Computed values

Mo(CO)3 on the (110) surface of molybdenum precovered with 11.4 oxygen atoms per nm², surface cell area 1.75 nm² / r2SCAN+rVV10//rev-vdW-DF2 (remark: the same calculation in rev-vdW-DF2 missed its lab check on clean surfaces; the layer rearranges into a higher form than its reference, and a lower one may exist; the layer has a lower arrangement that the search missed; the clean surface's cell may differ in width) / adsorption energy difference from the bare surface (positive if weaker): 3.10 eV
H2 adsorbed on Ru(0001) precovered with 0.6 cymene per nm², 1.59 nm² cell, cymene: p-cymene / RPBE//rev-vdW-DF2 (remark: the same calculation in rev-vdW-DF2 missed its lab check on clean surfaces; it may split as it lands; the clean surface's cell may differ in width) / adsorption energy difference from the bare surface (positive if weaker): 0.04 eV